Simulation summary

[DFT-PBEsol] Al8PAs3Sb4 (R3m): formation enthalpy = -0.24 eV per atom
[SevenNet-l3i5 (machine-learned potential)] Cd₆STe₅ (P3m1, trigonal), neutral interstitial F, supercell size: 36 atoms, reference: pure elements: energy of formation = -2.39 eV
[DFT-HSE06] ZnMn₂O₆ (P3̄1m, trigonal), neutral Mn vacancy, supercell size: 27 atoms, reference: pure elements (remark: doubtful: it includes the strain energy of another functional's geometry): energy of formation = 11.23 eV
[DFT (LDA)] CuAg₈ (R3̄, rhombohedral) (remark: doubtful: it includes the strain energy of another functional's geometry): formation enthalpy = 0.06 eV per atom
[DFT-PBEsol] K₄AsP₃H₄ (P1, triclinic): enthalpy of mixing ΔH_mix from the P1 end members KPH and KAsH = 4.208 meV/atom
[vdW-DF2] NaLi2InF6 (R3), neutral Li vacancy (site 2 of 2), 40-atom cell, from the pure elements (remark: doubtful: it includes the strain energy of another functional's geometry): energy of formation = 7.39 eV
[DFT-HSE06] Al₃Mo₂V₂ (R3̄m, rhombohedral), neutral vanadium vacancy, supercell of 28 atoms: DOS within ~0.4 eV of E_F = 0.384 states/eV per atom
[DFT-HSE06] 2H-cuprous aluminate, In dopant on an Al site, 1 out of 18: theoretical largest gap near E_F = 3.365 eV, theoretical energy gap between occupied and unoccupied states = 3.365 eV
[HSEsol] ZnSrOTe (P6₃mc, hexagonal): theoretical largest gap near E_F = 2.775 eV, theoretical energy gap between occupied and unoccupied states = 2.775 eV
[AM05] (010) Sn₃Pd₂RhY₂La surface (Amm2, orthorhombic), thickness t = 6.5 Å (remark: doubtful: it includes the strain energy of another functional's geometry): specific surface energy = 1.41 J/m²
[DFT-PBEsol] Pd2Au5Ag2, (001) film, about 8 Å thick (on the ordered crystal's own axes), with Cu for the outermost Au: average nearest-neighbor distance ⟨d_NN⟩ = 2.588 Å, out-of-plane distance between the outermost atoms = 6.244 Å, nearest-neighbor distance between a substituted site and the rest of the film = 2.485 Å
[DFT-PBEsol] V₃Si₅Ge (C2, monoclinic): average volume per atom = 12.8 Å^3/atom